DFT results

As1 Ba1 F1 Ru1 (P4/nmm); r2SCAN (remark: metallic, and in good metals electrons carry most of the heat); B/G 1.98; longitudinal wave speed cL 4.44 km/s; transverse sound velocity 2.44 km/s; mean sound velocity vm 2.72 km/s; TD 296 K; amorphous limit of the lattice thermal conductivity 0.69 W m-1 K-1
alpha-Ta₃P; r2SCAN; average interband contribution to Im(ε) in the 800–2500 nm range 48
Au5 Bi1 Ga1 (P4/mmm); r2SCAN; bare intraband plasma frequency ħω_p 6.17 eV; lowest of the three principal unscreened plasma energies 5.54 eV; Q_LSP (−ε′/ε″) at 633 nm 0.95; αs (opaque sample) 26 %; visible light transmittance of a 10 nm film 25 %; spectral width of the hyperbolic regime 0.00 eV
K2 Ni2 S4 Zr1 (P1̄); r2SCAN; net magnetization 0.00 μB per atom
Cs1 N9 Sr1 (C2/c); r2SCAN; minimum N–N interatomic distance 1.17 angstrom; NN Sr–N separation 2.68 angstrom; NN Cs–N separation 3.16 angstrom
Co1 Fe3 (Imma); r2SCAN; n(Fe 3d) per atom summed over filled states 6.8; DOS-weighted average of E − EF over occupied Fe 3d states -2.51 eV; n(Co 3d) per atom summed over filled states 7.7; DOS-weighted average of E − EF over occupied Co 3d states -2.78 eV
Ge3 S1 Sc5 (P6₃/mcm); r2SCAN; second-order elastic constant C11 218 GPa; second-order elastic constant C12 50.9 GPa; second-order elastic constant C13 44.4 GPa; second-order elastic constant C33 147 GPa; second-order elastic constant C44 59.7 GPa
In6 Sr1 Zn1 (P4/mmm); r2SCAN; Drude plasma frequency 5.08 eV; RMS Fermi velocity 9.68 ×10⁵ m/s; product of resistivity and mean free path 19.8 ×10⁻¹⁶ Ω m²; minimum plasma frequency 3.32 eV; ωp,max 5.76 eV; ρλ product along the best axis 16.1 ×10⁻¹⁶ Ω m²
Ag2 In1 La3 (P3̄m1); r2SCAN; N(EF) 0.81 per eV per atom
Y8RhCu2 (C2/m); r2SCAN; net magnetization 0.06 μB per atom
C2 Cu1 Th2 (I4/mmm); r2SCAN; average interband contribution to Im(ε) in the 800–2500 nm range 9.8
Hf4TlInC2 (P-6m2); r2SCAN; L* (CIELAB colour) 77; colour parameter a* 0.00; b* (CIELAB color) 3; colour coordinate C* (CIELAB) 3
Am1 La3 Mn4 O12 (Pm); r2SCAN+U; heat of formation -2.93 eV atom⁻¹
Ga1 Na1 O2 (Pbca); r2SCAN; E_hull 8 meV atom⁻¹; crystal binding energy relative to isolated atoms 4.45 eV atom⁻¹; density ρ 4.00 g/cm3 [expt.: Ga1 Na1 O2 (β-NaFeO2 type, Pna21): density 3.91 g/cm³]
Ba3 P4 Pd4 (Pmmm); r2SCAN; heat of formation -0.99 eV atom⁻¹
Br5 In1 Mn1 Pb1 (C2/c); r2SCAN+U+rVV10; Vzz at the In nucleus 6.57 ×10²¹ V/m²; (Vxx − Vyy)/Vzz at the In site 0.36; magnitude of e²qQ/h at the In site 123 MHz; highest-frequency In NQR line 20.2 MHz
Hf1 I4 (C2/c); r2SCAN+rVV10; n(Hf 5d) per atom summed over filled states 2.7; n(I 5p) per atom summed over filled states 5.2; DOS-weighted average of E − E_VBM over occupied I 5p states -1.69 eV
Al1 Bi2 Co1 O6 (R3); r2SCAN+U; heat of formation -1.77 eV atom⁻¹
Bi1 In1 Mg1 (F4̄3m); r2SCAN+rVV10; Bader partial charge averaged over Mg sites 1.48 e; Bader partial charge averaged over In sites -0.28 e; Bader partial charge averaged over Bi sites -1.20 e
Nd4Sb3 (I-43d); r2SCAN+rVV10; real part of the dielectric function at 633 nm 3.5; optical dielectric constant (imaginary part, 633 nm) 9.7
Se3 Sm1 Yb1 (Cmcm); r2SCAN+rVV10; bare intraband plasma frequency ħω_p 0.57 eV; lowest of the three principal unscreened plasma energies 0.37 eV; lowest plasmon energy 17.53 eV; αs (opaque sample) 76 %; visible light transmittance of a 10 nm film 71 %; spectral width of the hyperbolic regime 0.00 eV
RbEuMo2O8 (P4/nnc); r2SCAN; mean atomic volume 15.7 Å³/atom
Sr3In2Ga9 (Immm); r2SCAN; mean atomic volume 22.5 Å³/atom
Mn1 Ru1 Ta1 Ti1 (F4̄3m); r2SCAN; Bader volume averaged over Ti sites 9.2 Å3; Bader volume averaged over Ta sites 14.3 Å3; Bader volume averaged over Mn sites 14.1 Å3; Bader volume averaged over Ru sites 19.8 Å3